Simulation summary

crystal & case & theory & remark & integrated absorption intensity A gained per cell, as for one IR line of equal height [km/mol] \\
\hline
Si(100)-(2×1):H with one H bonded to each Si of every dimer & gain peak (mostly the bend of CH bonded to two C) in the infrared difference spectrum (after less before, reacting groups only, field normal to the surface, 20 cm-1 line width) of the step Si-H* + CoCp2 → Si-C5H5* + CoH(C5H5), 1.2 nm² cell & r2SCAN+rVV10 & not checked against measurements; the product may have lower forms & 1.5 \\